Computed values

crystal; space group; case; method; ω at 50% κph accumulation (100 nm grains) [cm⁻¹]; ω at 90% κph accumulation (100 nm grains) [cm⁻¹]
Sr2Mn(BO3)2; C2/m; for T = 600 K; r2SCAN+U; 76; 299
Sr3Pd2O6; C2/c; for T = 600 K; r2SCAN meta-GGA; 69; 190
Ba4As2S; I-42d; for T = 600 K; r2SCAN+rVV10; 34; 91
Sr3Te2Se; Immm; at 300 K; r2SCAN+rVV10; 63; 107
Ba3MnUS6; R-3c; for T = 600 K; r2SCAN+rVV10; 44; 151
LiLa2VO6; P-1; for T = 600 K; r2SCAN meta-GGA; 73; 394
La3MnGa5O14; P321; for T = 300 K; r2SCAN+U; 66; 301
Sr2Ca2BiSbO; I4mm; for T = 600 K; r2SCAN+rVV10; 54; 214
BaNi2V2O8; R-3; at 600 K; r2SCAN+U; 69; 334
Ba3Y(BO3)3; R-3; at 300 K; r2SCAN meta-GGA; 46; 159
Ca6TeSe5; C2/m; for T = 300 K; r2SCAN+rVV10; 79; 132
K3ScSb2O6; P-3m1; at 300 K; r2SCAN meta-GGA; 71; 217